[rev-vdW-DF2] Ru in place of one Si atom 5.3 Å below the Si-terminated ZrSi2(021) surface, axes c < a < b, Ru relaxes off the site: shortest d(Ru–Zr) = 2.87 Å